wurtzite ZnO (space group P63mc), As on Zn's site, charge +1, no free-carrier scattering, 1e20 defects/cm³, averaged over directions; HSE06 (partly with r²SCAN force constants) + T-matrix and Boltzmann transport (remark: the same calculation in r2SCAN missed its lab check on dopants that give free carriers; the defect's scattering is probably a little low); phonon thermal conductivity degradation (T = 300 K) 52 %; increase in thermal resistivity at room temperature 20 m K/kW
bond scission of adsorbed SiCl3 that gives SiCl2* and Cl* on ruthenium (0001); optB88-vdW//rev-vdW-DF2 (remark: the same calculation in rev-vdW-DF2 missed its lab check); ETS − EIS, with the adsorbed reactant as initial state 0.15 eV